Computed values

Crystal & Space group & System & Theory & Remark & Result \\
\hline
YNaP2S6 & P-1, No. 2 & neutral missing Y atom, relative to the pure elements, supercell of 40 atoms & r2SCAN meta-GGA & - & E_form 9.27 eV \\
RuTiSr2O6 & Fm-3m, No. 225 & - & MS-PBEl & - & computed bandgap energy 0.00 eV \\
Ni5Ir & Amm2, No. 38 & - & HSE06 hybrid DFT & - & computed bandgap energy 0.00 eV \\
SnGa2Pt7 (100) & I4/mmm, No. 139 & 6.1 Å thick film & DFT (PBEsol) & - & near-Fermi-level density of states (DOS, window half-width ≈ 0.2 eV) 0.588 states/eV per atom \\
VNb3Ta4C8 & P2/m, No. 10 & neutral missing Ta atom (site 1 of 3), supercell size: 32 atoms & SCAN+rVV10 & - & near-Fermi-level density of states (DOS, window half-width ≈ 0.4 eV) 0.354 states/eV per atom \\
BaLaNiRuO6 & I-4 & (100) surface, 8.3 Å film & DFT (PBEsol) & - & specific surface energy 1.08 J/m2 \\
Bi2Sb2Se3Te3 & - & sheet & r2SCAN meta-GGA & - & ionization potential (IP) 5.56 eV \\
La5Ca3 & P4/mmm, No. 123 & - & MS-PBEl & - & near-Fermi-level density of states (DOS, window half-width ≈ 0.4 eV) 1.405 states/eV per atom \\
Al3Ga2PdMg3 & P31m, No. 157 & neutral missing Ga atom, supercell size: 27 atoms & r2SCAN meta-GGA & - & average outward displacement of the defect's nearest neighbors -0.027 angstrom; max. displacement of host atoms 0.094 angstrom \\
SnSi4C5 & P3m1 & - & HSE06 hybrid DFT & - & computed widest gap in the density of states around EF 1.795 eV; computed gap between the highest occupied and lowest unoccupied levels 1.795 eV \\
AlGa3Pt2Sc2 & Cm, No. 8 & neutral antisite Sc on the Pt sublattice (next to 1 Al, 5 Ga and 3 Sc), relative to the pure elements, supercell of 32 atoms & HSE06 hybrid DFT & doubtful: it includes the strain energy of another functional's geometry & E_form 4.06 eV \\
BiLa3S2 & P-3m1, No. 164 & - & HSE06 hybrid DFT & - & computed bandgap energy 0.00 eV \\
MgSiO3 post-perovskite & Cmcm & Pt substituting for Si, 25% Pt & HSE06 hybrid DFT & - & a-axis lattice constant 2.777 angstrom; lattice parameter b 9.179 angstrom; cell parameter along the c axis 6.762 angstrom; average distance from the dopant site to its 6 nearest neighbors 1.985 angstrom; volumetric strain based on volume per atom 6.633 % \\
Al7As5Sb2 & I-4m2, No. 119 & neutral interstitial O, relative to the pure elements, supercell of 28 atoms & SCAN & doubtful: it includes the strain energy of another functional's geometry & E_form -2.35 eV \\
Bi2MnTe4 & P-1, No. 2 & Ti replacing Bi (6-fold site), 1/8 substitution & DFT-LDA & not the ground state; doubtful: the moment doesn't fit the electron count, so bands are partly filled on this k-mesh & total spin magnetic moment of the cell 20.67 μ_B; largest on-site spin moment 4.069 μ_B \\
RhIr3 & - & film, in (0001) orientation,, t ≈ 11 Å, outermost Ir atoms replaced with Cu & r2SCAN meta-GGA & - & electron work function 4.81 eV \\